Simulation summary

rev-vdW-DF2 run on an adlayer of atomic Al on Rh(100), 1.16 nm² cell finished: work function for an areal density of 0.9 adsorbates per nm² = 5.09 eV, mean net charge per adsorbate from Bader analysis, coverage 0.9 per nm² = 1.32 e, work function for an areal density of 3.4 adsorbates per nm² = 4.50 eV, mean net charge per adsorbate from Bader analysis, coverage 3.4 per nm² = 1.33 e, work function for an areal density of 5.2 adsorbates per nm² = 4.30 eV, mean net charge per adsorbate from Bader analysis, coverage 5.2 per nm² = 1.30 e